Computed values

Task: estimate the B3LYP-D4/C-PCM result for the first intermediate in the aqueous cleavage of the Si-N bond of Si(NH2)2(OH)-NHSiH3 (a cluster model of silicon nitride) by water (4 further explicit waters, in pure water, associative path; at this point: adduct).
Answer: distance between the central Si and the leaving N 1.738 angstrom

Q: What does RPBE//rev-vdW-DF2 give for SiCl4/Si-terminated Mo3Si(110) with an Mo precoverage of 17.7 nm⁻² (A = 1.35 nm²) (remark: the same calculation in rev-vdW-DF2 missed its lab check on clean surfaces; an adsorbed state may be short-lived; it may split as it lands)?
A: The adsorbate binding energy (negative = attractive) is 0.00 eV.

Q: What does r²SCAN+rVV10//rev-vdW-DF2 give for IrF6 adsorbed on Si-terminated IrSi(011) (axes b < a < c) precovered with 7.6 CH3 per nm² (A = 1.57 nm²) (remark: the same calculation in rev-vdW-DF2 missed its lab check on clean surfaces; the layer rearranges into a higher form than its reference, and a lower one may exist)?
A: The adsorbate binding energy (negative = attractive) is -3.40 eV.

Task: estimate the HSE06 hybrid DFT result for an added O atom (bonded to 2 Al at 1.75 to 1.83 Å and 1 In at 2.29 Å; 1.4 Å into the amorphous Al2O3 from the interface) at interstitial O (charge 0; 1.4 Å into the amorphous Al2O3 from the interface) in a stack of amorphous InGaZn4O7 with an amorphous Al2O3 overlayer (remark: one small model of the interface; includes a wider rearrangement of the stack; atoms move off their sites).
Answer: ground-state intrinsic atomic orbital charge q_IAO of O -0.89 e

Q: What does rev-vdW-DF2 give for COOH(ads) on PhEt/Ru(10-15) (PhEt coverage 1.8 nm⁻²) (1.69 nm² cell, PhEt: ethylbenzene)?
A: The minimum bond length from adsorbed-species oxygen to surface ruthenium is 2.15 angstrom, the minimum bond length from adsorbed-species carbon to surface ruthenium is 2.02 angstrom, the longest intra-adsorbate O-C bond length is 1.36 angstrom and the O–H bond distance in the adsorbate is 0.98 angstrom.

Q: What does RPBE on rescaled r²SCAN geometries give for the B-C pair (interstitial B and interstitial C) in molybdenum (Mo) (space group Im-3m) (108-atom host supercell) (remark: not checked against measurements; the interaction reaches far, so further shells and periodic images may matter; only an order of magnitude, with no vibrational entropy)?
A: The equilibrium log₁₀[c_pair/(c_1 c_2)] in dilute solution at 100 °C (c_1 and c_2 for unpaired atoms, all concentrations per host atom) is 5.5 and the equilibrium log₁₀[c_pair/(c_1 c_2)] in dilute solution at 400 °C (c_1 and c_2 for unpaired atoms, all concentrations per host atom) is 3.3.

Q: What does HISS give for a native boron interstitial in cubic boron nitride (total magnetic moment 0 μB for q = +1 and 1 μB for q = 0, metastable configuration at q = +1) (remark: the carrier changes its orbital on the way; one vibration describes it poorly; such barriers missed their lab check, and real ones can be far lower)?
A: The ΔE_b for e⁻ capture (Marcus), initial charge state +1 is 0.27 eV and the Marcus barrier for hole capture in charge state 0 is 0.22 eV.

Q: What does r²SCAN ΔSCF on r²SCAN+rVV10 geometries give for an O atom (in Cl2MoO2; bonded to Mo, and to Sn of the surface) of reacted MoO2Cl2 (turned into Cl2FMoO2 (with F from the slab, on F and Sn)) on fluorinated rutile SnO2(110), with 4.7 terminal F and 4.7 bridging F per nm² (coverage 0.78 per nm²) (remark: not checked against measurements; other products may be lower)?
A: The O 1s binding energy shift relative to O bonded to Mo in gas-phase MoO2Cl2 is -1.25 eV, the O 1s BE shift, initial-state part (reference: O bonded to Mo in gas-phase MoO2Cl2) is 0.07 eV and the final-state effect on the O 1s core-electron binding energy shift from O bonded to Mo in gaseous MoO2Cl2 is -1.32 eV.

Q: What does DFT (PBEsol) give for the step along [011] on the (100) surface of Co (space group Fm-3m) (unreconstructed, one layer high, from the vicinal (7 -1 1) surface with terraces 8.6 Å wide, for the Co atom with 10 neighbours within 2.94 Å)?
A: The outward displacement from the bulk position normal to the vicinal surface is 0.04 angstrom, the average change from bulk in the lengths of bonds to neighboring atoms is -0.3 %, the centre of the occupied d band (ε_d − E_F) is -2.17 eV and the local magnetic moment is 1.69 μB.

Q: What does CCSD(T)//ωB97X-D3(BJ) give for the gas-phase dissociative ionization e⁻ + Al(CH2tBu)Cl2 → AlCl2⁺ + CH2tBu + 2 e⁻ (remark: not checked against measurements)?
A: The E_th (thermochemical, 0 K) is 11.28 eV.

Task: estimate the r²SCAN + one-dimensional multiphonon theory with HSE06 coupling result for a cobalt substitutional on indium in bixbyite indium oxide (In site with 6 O ligands, mean bond length 2.18 Å, net spin moment 4 μB when the charge is 0 and 3 μB when it is -1) (remark: the spin is unsure; a lower electronic state was found; the carrier changes its orbital on the way; a real capture probably passes through an excited state; one charge would lose its carrier to a band; other routes probably dominate; such values missed their lab check badly, and real capture can be far faster).
Answer: electron trapping cross-section at 300 K, direct multiphonon mechanism, trap charge 0 before capture 8.4e-22 cm²

Q: What does HSE06 on r²SCAN geometries give for an O atom (bonded to 3 In and 1 Zn; 3.12 Å from the defect) at an O vacancy holding one H (charge +1; as H on metal; the missing O was bonded to 3 In and 1 Zn; nearest metals In at 2.1 Å, In at 2.2 Å, In at 2.5 Å, Zn at 2.7 Å and In at 3.6 Å) in amorphous oxide of In and Zn in the atomic ratio 2:1 (remark: such values missed their lab check; a learned potential made the glass; includes a lasting rearrangement of the glass)?
A: The NQCC C_Q for ¹⁷O is -1.46 MHz.